First-principles data

When trigonal AsAl4B3N8 in P3m1, no. 156 is calculated with evGW@r²SCAN, the theoretical band gap is 2.68 eV.

We ran LDA on cubic PtIr3Al4 in Im-3m, no. 229 and found that its density of states within about 0.2 eV of the Fermi level is 0.538 states/eV per atom.

We ran r²SCAN+SOC on orthorhombic HfZrMo2Si2 in Pmn21, no. 31 and found that its density of states within about 0.4 eV of the Fermi level is 0.421 states/eV per atom.

When FeCo8 in I4/mmm (-2% uniaxial strain along [100]) is calculated with PBEsol (remark: doubtful), the energy relative to the unstrained cell is 4.118 meV/atom.

When rhombohedral Sr2CaB6O12 in R-3, no. 148 is calculated with HSE06, the onset of strong absorption (10 per μm) is 8.605 eV, the reflectance at 589 nm is 5.198 %, the refractive index at 589 nm is 1.591, the extinction coefficient at 589 nm is 0.000, the refractive index at 193 nm is 1.742 and the extinction coefficient at 193 nm is 0.000.

When trigonal BeCdHgTe3 in P3m1, no. 156 is calculated with LDA, the volume is 29.0 Å³ per atom.

We ran PET-OMAD-S (machine-learned potential) on orthorhombic V5Ir in Cmmm, no. 65 ((100) biaxial strain, ε = -1.5%) and found that its volume is 12.8 Å³ per atom.

When tetragonal Ti7Sn in I4/mmm, no. 139 is calculated with PBEsol, the density is 5.504 g/cm³, the mean distance to the nearest neighbour is 2.694 Å, the lattice constant a is 4.668 Å, the lattice constant c is 12.56 Å and the mean distance from the Ti site to its first shell of neighbours is 2.934 Å.

We ran r2SCAN on orthorhombic V3Rh3Co2 in Immm, no. 71 and found that its net magnetic moment is 0.30 μB per atom.

When rhombohedral Nb2CuAl3 in R-3m, no. 166 is calculated with N12 (remark: without LO-TO splitting), the highest zone-center phonon frequency is 550 cm⁻¹.

We ran HSE06 on rhombohedral Al4Si3GeO14 in R-3m, no. 166 (at the lattice parameters of Sc4Si3GeO14) and found that its theoretical band gap is 3.99 eV.

When orthorhombic Ti4Mn3Ru in Pmmm, no. 47 is calculated with MS-PBEl, the theoretical band gap is 0.00 eV.

When trigonal Be3Hg3SeTe5 in P3m1, no. 156 is calculated with MN12-SX, the theoretical smallest direct gap is 0.401 eV.

When orthorhombic W3VS6Te2 in Imm2, no. 44 is calculated with r²SCAN+D3(BJ), the lattice constant a is 3.232 Å, the lattice constant b is 25.93 Å, the lattice constant c is 5.612 Å, the density is 7.415 g/cm³ and the mean distance to the nearest neighbour is 2.433 Å.

We ran r2SCAN on monoclinic ZrTa2Mo2C5 in C2/m, no. 12 ((100) biaxial strain, ε = +2%) and found that its theoretical band gap is 0.00 eV.

When monoclinic cadmium metaniobate in C2/m, no. 12 ((001) biaxial strain, ε = -1.2%) is calculated with r2SCAN, the volume is 13.2 Å³ per atom.

When orthorhombic ethanedinitrile in Pbca, no. 61 is calculated with HSE06+D3, the volume is 17.4 Å³ per atom.

We ran HSE06 on Nb2Ru3Sn2 in R3m and found that its lattice constant a is 4.415 Å, its lattice constant c is 21.42 Å, its density is 10.01 g/cm³, its mean distance to the nearest neighbour is 2.658 Å, its shortest distance from Nb to its first shell of neighbours is 2.648 Å and its longest distance from Nb to its first shell of neighbours is 3.067 Å.

When cubic ReSTe in F-43m, no. 216 (uniaxial [110] strain of -1.5%) is calculated with SCAN0, the theoretical band gap is 1.12 eV.

We ran rev-vdW-DF2 on orthorhombic iodine(V) fluoride in Cmc21, no. 36 (at 2 GPa) and found that its theoretical smallest direct gap is 4.117 eV.

We ran DD-r²SCANH on O1-nickel(IV) oxide (uniaxial [0001] strain of +1.5%) and found that its theoretical smallest direct gap is 2.611 eV.

We ran PBE0 on monoclinic Li2CdTe2 in P21/m, no. 11 (at 1.5 GPa) and found that its theoretical band gap is 2.27 eV.

We ran r2SCAN on trigonal Ba3Mn2FeO9 in P3m1, no. 156 ((0001) biaxial strain, ε = -1.5%) and found that its strain normal to the (0001) plane is 0.454 %.

When tetragonal Ga2Se2Te in I41md, no. 109 is calculated with PBEsol, the hole mass (harmonic mean over directions) is 0.372 m_e.

When rhombohedral GaCuSO in R3m, no. 160 is calculated with MACE-MPA-0 (machine-learned potential) (remark: without LO-TO splitting), the highest zone-center phonon frequency is 575 cm⁻¹.

We ran r²SCAN+D3(BJ) on orthorhombic WMo3S6Se2 in Imm2, no. 44 (sheared by +1.8% between the [001] and [100] axes) and found that its hole mass (harmonic mean over directions) is 0.762 m_e, its energy relative to the unstrained cell is 1.594 meV/atom and its shear stress is 1.532 GPa.

We ran r²SCAN+D3(BJ) on monoclinic ZrPtS4 in P2/m, no. 10 (uniaxial [001] strain of -1%) and found that its mean electron effective mass is 0.45 electron masses.

When rhombohedral ZnAlSbSe in R3m, no. 160 is calculated with PBEsol+U (remark: doubtful: the gap is so narrow that the bands may be crossed or inverted), the theoretical band gap is 0.11 eV.

When Zn4AlGaO7 in P63/mmc (+3% biaxial strain in the (0001) plane) is calculated with HSE06, the theoretical band gap is 3.01 eV.

We ran PBEsol on Ti2W2CoPt3Si8 in C2/m and found that its lattice constant a is 9.598 Å, its lattice constant b is 6.696 Å, its lattice constant c is 8.485 Å, its density is 9.791 g/cm³, its mean distance to the nearest neighbour is 2.424 Å and its β of the conventional cell is 124.0 °.

We ran HSE06 on tetragonal CeRuBiO in P4/nmm, no. 129 and found that its formation energy is -1.75 eV per atom.

When La4SeS3O4 in Cm (at 4 GPa) is calculated with r2SCAN, the theoretical smallest direct gap is 2.177 eV.